| Crystal | Case | Functional | Remark | Reaction energy of the ligand's uptake [eV] |
|---|---|---|---|---|
| LaCl3(10-10) | reaction La(SCH3)2* + Cl* + CH3SH(g) → La(SCH3)3* + HCl(g) at a top La atom (originally bonded to 8 Cl), 1.96 nm² cell | ωB97M-V//r²SCAN+rVV10 | not checked against measurements | 0.48 |
| SrF2(111) facet | reaction Sr(HCOO)* + F* + HCOOH(g) → Sr(HCOO)2* + HF(g) at a top Sr atom (originally bonded to 7 F), 1.29 nm² cell | ωB97M-V//r²SCAN+rVV10 | not checked against measurements | 0.11 |
| fluorinated bixbyite Y2O3(111), with 3.1 F per nm² | reaction Y(OCH3)* + F* + Si(CH3)3(OCH3)(g) → Y(OCH3)2* + SiF(CH3)3(g) at a top Y atom (originally bonded to 3 O and 3 F), 1.94 nm² cell | r²SCAN+rVV10 | not checked against measurements | 0.02 |
| bare m-ZrO2(-111) surface | reaction Zr(acnac)2* + Hacnac(g) → Zr(acnac)3* + H* (on O) (acnac = 4-iminopent-2-en-2-olate) at a top Zr atom (originally bonded to 6 O), 1.33 nm² cell | RPBE//r²SCAN+rVV10 | not checked against measurements; a state may be metastable; crowded by its periodic images; the last uptake includes an O atom's return to its site | 1.04 |
| fluorinated rutile SnO2(110) surface with F coverage of 9.3 nm⁻² | reaction Sn(OiPr)* + F* + iPrOH(g) → Sn(OiPr)2* + HF(g) at a top Sn atom (originally bonded to 5 O and 1 F), 1.29 nm² cell | RPBE//r²SCAN+rVV10 | not checked against measurements; a state may be metastable; sensitive to the slab's thickness | 2.08 |
| 6-coordinate surface site on α-AlF3(01-12) | reaction AlCl* + F* + SiCl4(g) → AlCl2* + SiFCl3(g) at a top Al atom (originally bonded to 6 F), 1.92 nm² cell | rev-vdW-DF2//r²SCAN+rVV10 | not checked against measurements; a state may be metastable | 0.39 |
| CdF2(111) facet | reaction Cd* + F* + HNMe2(g) → Cd(NMe2)* + HF(g) at a top Cd atom (originally bonded to 7 F), 1.50 nm² cell | r²SCAN+rVV10 | not checked against measurements; a state may be metastable | 0.99 |
| (100) surface of β-ZrF4 | reaction Zr(CF3COO)* + F* + CF3COOH(g) → Zr(CF3COO)2* + HF(g) at a top Zr atom (originally bonded to 6 F), 1.54 nm² cell | rev-vdW-DF2//r²SCAN+rVV10 | not checked against measurements | 0.10 |
| CaF2(111) | reaction CaI* + F* + SiI4(g) → CaI2* + SiFI3(g) at a top Ca atom (originally bonded to 7 F), 1.52 nm² cell | RPBE//r²SCAN+rVV10 | not checked against measurements; a state may be metastable | -0.16 |
| six-coordinated surface site of ScF3(100) | reaction ScBr2* + F* + HBr(g) → ScBr3* + HF(g) at a top Sc atom (originally bonded to 6 F), 1.62 nm² cell | RPBE//r²SCAN+rVV10 | not checked against measurements; a state may be metastable | 1.28 |
| amorphous GaF3 | reaction Ga(C2H5)2* + F* + C2H6(g) → Ga(C2H5)3* + HF(g) at a top Ga atom (originally bonded to 5 F), 1.39 nm² cell | ωB97M-V//r²SCAN+rVV10 | not checked against measurements; a state may be metastable; one site of one small amorphous model | 1.73 |
| (111) surface of β-PbF2 | reaction Pb(py)* + pyridine(g) → Pb(py)2* (py = pyridine) at a top Pb atom (originally bonded to 7 F), 1.35 nm² cell | r²SCAN+rVV10 | not checked against measurements; a state may be metastable; crowded by its periodic images | -0.77 |
| (0001)-oriented β-Si3N4 with a mixed surface termination of F (6.0 per nm²) and NH (6.0 per nm²) | reaction Si* + F* + NH3(g) → Si(NH2)* + HF(g) at a top Si atom (originally bonded to 3 N and 1 F), 1.50 nm² cell | RPBE//r²SCAN+rVV10 | not checked against measurements | 1.00 |
| fluorinated anatase TiO2(101) at an F density of 10.3 per nm² | reaction Ti(NMe2)2* + F* + HNMe2(g) → Ti(NMe2)3* + HF(g) at a top Ti atom (originally bonded to 4 O and 2 F), 1.16 nm² cell | HSE06-D3(BJ)//r²SCAN+rVV10 | not checked against measurements; a state may be metastable | 1.92 |
| LaF3(0001) facet | reaction La(NH2)2* + F* + NH3(g) → La(NH2)3* + HF(g) at a top La atom (originally bonded to 9 F), 1.33 nm² cell | r²SCAN+rVV10 | not checked against measurements; a state may be metastable | 1.84 |
| CoCl2(10-14) with one added CoCl2 unit | reaction Co* + N2H4(g) → Co(N2H4)* at the added Co atom (originally bonded to 4 Cl), 1.49 nm² cell | rev-vdW-DF2//r²SCAN+rVV10 | not checked against measurements; its electronic state is in doubt | -1.86 |
| fluorine-passivated α-Al2O3(0001) with 10.2 fluorine atoms per nm² | reaction Al(NMe2)* + F* + Ga(NMe2)3(g) → Al(NMe2)2* + GaF(NMe2)2(g) at a top Al atom (originally bonded to 3 F and 3 O), in a rebuilt form of the surface, 1.37 nm² cell | HSE06-D3(BJ)//r²SCAN+rVV10 | not checked against measurements; the surface has many rebuilt forms, and lower ones may exist | -0.58 |
| GaN(0001) with 0.75 ML Cl (relative to top-layer Ga) | reaction Ga(tfac)* + Cl* + Htfac(g) → Ga(tfac)2* + HCl(g) (tfac = trifluoroacetylacetonate) at a top Ga atom (originally bonded to 3 N and 2 Cl), 1.05 nm² cell | r²SCAN+rVV10 | not checked against measurements; a state may be metastable; crowded by its periodic images; the polar slab has an unscreened field | 2.75 |
| glassy HfOF2 | reaction HfH3* + F* + SiH4(g) → HfH4* + SiH3F(g) at a top Hf atom (originally bonded to 6 F), 1.39 nm² cell | HSE06-D3(BJ)//r²SCAN+rVV10 | not checked against measurements; one site of one small amorphous model | 0.64 |
| BaF2(111) facet | reaction Ba(NMe2)* + F* + Ga(NMe2)3(g) → Ba(NMe2)2* + GaF(NMe2)2(g) at a top Ba atom (originally bonded to 7 F), 1.48 nm² cell | rev-vdW-DF2//r²SCAN+rVV10 | not checked against measurements | 1.47 |
| β-Ga2O3 (010), clean surface | reaction GaCl3(CH3CN)* + CH3CN(g) → GaCl3(CH3CN)2* at a top Ga atom (originally bonded to 3 O), 1.37 nm² cell | rev-vdW-DF2//r²SCAN+rVV10 | not checked against measurements; a state may be metastable; the surface is metastable, as it has a lower form | -0.49 |
| β-ZrF4(100) | reaction Zr* + F* + iPrOH(g) → Zr(OiPr)* + HF(g) at a top Zr atom (originally bonded to 6 F), 1.54 nm² cell | ωB97M-V//r²SCAN+rVV10 | not checked against measurements | -0.20 |
| clean Sc2O3(111) slab with the bixbyite structure | reaction Sc(OCH3)* + CH3OH(g) → Sc(OCH3)2* + H* (on O) at a top Sc atom (originally bonded to 5 O), 1.67 nm² cell | RPBE//r²SCAN+rVV10 | not checked against measurements; a state may be metastable | -0.60 |
| ZnF2(110) | reaction Zn* + PEt3(g) → Zn(PEt3)* at a top Zn atom (originally bonded to 5 F), 1.65 nm² cell | r²SCAN+rVV10 | not checked against measurements | -2.29 |
| InF3(01-12) facet | reaction In(dmae)2* + F* + Hdmae(g) → In(dmae)3* + HF(g) (dmae = 2-dimethylaminoethoxide) at a top In atom (originally bonded to 6 F), 1.17 nm² cell | r²SCAN+rVV10 | not checked against measurements; crowded by its periodic images | 0.35 |
| SnF4(001) facet | reaction Sn* + F* + CH3COOH(g) → Sn(CH3COO)* + HF(g) at a top Sn atom (originally bonded to 6 F), 1.65 nm² cell | rev-vdW-DF2//r²SCAN+rVV10 | not checked against measurements | -0.33 |
| Ni(111) slab with an adatom | reaction NiCl2* + CO(g) → NiCl2(CO)* at the added Ni atom (originally bonded to 3 Ni), 1.30 nm² cell | rev-vdW-DF2//r²SCAN+rVV10 | not checked against measurements; a state may be metastable | -1.58 |
| MgF2(110) facet | reaction Mg* + F* + Htfac(g) → Mg(tfac)* + HF(g) (tfac = trifluoroacetylacetonate) at a top Mg atom (originally bonded to 5 F), 1.58 nm² cell | ωB97M-V//r²SCAN+rVV10 | not checked against measurements | -0.64 |
| AlN(0001) with 0.75 ML F (relative to top-layer Al) | reaction Al* + F* + CH3OH(g) → Al(OCH3)* + HF(g) at a top Al atom (originally bonded to 3 N and 3 F), 1.33 nm² cell | r²SCAN+rVV10 | not checked against measurements; the polar slab has an unscreened field | -0.20 |
| Fe(110) slab with an adatom | reaction Fe* + Hhfac(g) → Fe(hfac)* + 0.5 H2(g) at the added Fe atom (originally bonded to 4 Fe), 1.44 nm² cell | RPBE//r²SCAN+rVV10 | not checked against measurements | -0.42 |